The P interstitial (Pᵢ) in rhombohedral BaO₃Ti in R3m was studied in r2SCAN with HSE06 band edges + a polaron self-interaction correction (remark: a lower state may be missing), where its zero-phonon line energy E_ZPL for capture of a hole by the defect with charge +2 equals 3.50 eV, its relaxation energy for hole capture in charge state +2 equals 0.81 eV, its average phonon energy ⟨ħω⟩ for hole trapping at a defect of charge +2 equals 87 meV, its lower bound on the Huang–Rhys factor S for hole capture in charge state +2 equals 9.3, its classical barrier for nonradiative hole capture in charge state +2 equals 2.24 eV and its emission linewidth at 300 K for hole capture by the +2 charge state equals 0.65 eV.
Within hybrid DFT (HSE06), W on the B site (W_B) in Al₇BN₈ in Cm (alloy with ordered site occupancies) is found to have a zero-phonon energy for electron capture at a centre of charge +2 of 3.09 eV, a lattice reorganization energy λ (e⁻ capture, initial q = +2) of 0.82 eV, an average phonon energy ⟨ħω⟩ for electron trapping at a defect of charge +2 of 95 meV, a HR factor S, lower limit (e⁻ capture, charge state +2) of 8.6, a classical barrier for electron capture by multiphonon emission at a center of charge +2 of 1.58 eV and a PL peak position for radiative electron capture by the +2 charge state of 2.28 eV.